Crystal & Space group & Case & Theory & Energy relative to the unstrained cell [meV/atom] & Uniaxial stress, positive in tension [GPa] \\
\hline
titanium chromium aluminum carbide TiCr3Al2C2 & P3m1 & +2.4% strain along [11-20], no Poisson relaxation & PET-OMAD-S (machine-learned potential) & 5.791 & 6.622 \\